Formula	Symmetry	Case	Method	Lattice constant a [Å]	Lattice constant c [Å]	Mean distance from the doped site to its 4 nearest neighbours [Å]	Change in volume per atom [%]
famatinite Cu3SbS4	I-42m	W substituting for Sb, 1 in 4	PBEsol	5.337	10.57	2.246	-1.373